Computed values

When MgLaIrSi2(100) [I-4m2] (6.2 Å thin film) is calculated with hybrid DFT (HSE06) (remark: doubtful: it includes the strain energy of another functional's geometry), the surface energy is 1.56 J/m2. We ran hybrid DFT (HSE06) on Y2CrMoCSi2(010) [Cm] (3.7 Å thin film) (remark: doubtful: it includes the strain energy of another functional's geometry) and found that its surface energy is 1.99 J/m2. We ran PET-OMat-S (machine-learned potential) on the (11-20) surface of PbSnSe2 [R-3m] (4.3 Å film) and found that its surface energy is 0.15 J/m2. We ran HISS+SOC on Cs4ZnAs2(11-20) [R-3m] (6.2 Å thin film) (remark: doubtful: it includes the strain energy of another functional's geometry) and found that its surface energy is 0.15 J/m2. When IrCo3Ni2(11-20) [P3m1] (3.8 Å thin film) is calculated with HISS (remark: doubtful: it includes the strain energy of another functional's geometry), the surface energy is 1.76 J/m2. When PbVO3Cl(001) [Pnma] (3.6 Å thin film) is calculated with r²SCAN+rVV10, the surface energy is 0.42 J/m2. When RuAs3(001) [P-1] (3.9 Å thin film) is calculated with DFT (r2SCAN), the surface energy is 0.94 J/m2. We ran SOGGA on ScPtNiSn(110) [F-43m] (9.0 Å thin film) (remark: doubtful: it includes the strain energy of another functional's geometry) and found that its surface energy is 1.39 J/m2. We ran hybrid DFT (HSE06) on Au4Zn(10-11) [R-3m] (5.0 Å thin film) (remark: doubtful: it includes the strain energy of another functional's geometry) and found that its surface energy is 0.79 J/m2. When Sr2Ag2Ge(010) [C2/c] (11.9 Å thin film) is calculated with PET-OMAD-S (machine-learned potential), the surface energy is 0.65 J/m2. When Ba2HfO4(001) [I4/mmm] (6.7 Å thin film) is calculated with revTPSS (remark: doubtful: it includes the strain energy of another functional's geometry), the surface energy is 0.51 J/m2. When the (100) surface of AgIn2AsSe2 [I-4m2] (4.3 Å film) is calculated with PET-OMAD-S (machine-learned potential), the surface energy is 0.36 J/m2. When the (11-20) surface of ZrPdAg [P63/mmc] (4.7 Å film) is calculated with HSE03 (remark: doubtful: it includes the strain energy of another functional's geometry), the surface energy is 1.26 J/m2. When HfTi2AlN(110) [Cmcm] (11.9 Å thin film) is calculated with r²SCAN+SOC (remark: doubtful: it includes the strain energy of another functional's geometry), the surface energy is 2.45 J/m2. We ran DFT (r2SCAN) on BaPd2Ge(11-20) [R-3m] (13.1 Å thin film) and found that its surface energy is 0.85 J/m2. When AuSn5P4(100) [I4/mmm] (7.8 Å thin film) is calculated with DFT (LDA) (remark: doubtful: it includes the strain energy of another functional's geometry), the surface energy is 0.75 J/m2. We ran DFT (PBEsol) on the (100) surface of KH2MnPO5 [Pmn21] (11.3 Å film) (remark: not the ground state) and found that its surface energy is 0.43 J/m2. When the (001) surface of Ca3Zn2Si4 [C2/m] (16.2 Å film) is calculated with HISS (remark: doubtful: it includes the strain energy of another functional's geometry), the surface energy is 1.16 J/m2. When BeZn3Te4(100) [I-42m] (11.9 Å thin film) is calculated with DFT (PBEsol), the surface energy is 0.90 J/m2. When Pd3AuCu(001) [C2/c] (8.9 Å thin film) is calculated with SevenNet-0 (machine-learned potential), the surface energy is 1.20 J/m2. When tantalum monoxide(110) [Pm-3m] (6.9 Å thin film) is calculated with SevenNet-l3i5 (machine-learned potential), the surface energy is 2.44 J/m2. When the (010) surface of Y2Rh2Zn [Immm] (11.6 Å film) is calculated with DFT (LDA) (remark: doubtful: it includes the strain energy of another functional's geometry), the surface energy is 1.88 J/m2. When Fe7Ir(100) [I4/mmm] (8.0 Å thin film) is calculated with DFT (r2SCAN), the surface energy is 2.52 J/m2. When the (110) surface of InAsO4 [I41/amd] (9.7 Å film) is calculated with DFT (LDA) (remark: doubtful: it includes the strain energy of another functional's geometry), the surface energy is 0.86 J/m2. We ran DFT (PBEsol) on the (001) surface of Cu2ZrTe3 [C2/m] (14.3 Å film) and found that its surface energy is 0.39 J/m2. When IGZO(11-20) [R3m] (8.3 Å thin film) is calculated with DFT (r2SCAN), the surface energy is 1.25 J/m2. We ran SOGGA on Ti2RuNi2Al5(110) [P4/mmm] (8.2 Å thin film) (remark: doubtful: it includes the strain energy of another functional's geometry) and found that its surface energy is 2.06 J/m2. When Hf5TiN5(100) [C2/m] (14.1 Å thin film) is calculated with PET-OMAD-S (machine-learned potential), the surface energy is 2.87 J/m2. When Au6Sn2Bi(001) [C2/c] (3.5 Å thin film) is calculated with vdW-DF2 (remark: doubtful: it includes the strain energy of another functional's geometry), the surface energy is 0.36 J/m2. As measured, Cr (Im-3m) has a mean surface energy of 2.3 J/m² (solid-vapor, at the melting point). We ran DFT (LDA) on bcc chromium(311) (8.9 Å thin film) (remark: doubtful: it includes the strain energy of another functional's geometry) and found that its surface energy is 4.19 J/m2. We ran DFT (PBEsol) on the (110) surface of RuPt5 [P4/mmm] (3.9 Å film) and found that its surface energy is 2.39 J/m2. We ran HISS on Rh5Ge2Si(100) [Pbam] (5.4 Å thin film) (remark: doubtful: it includes the strain energy of another functional's geometry) and found that its surface energy is 1.96 J/m2.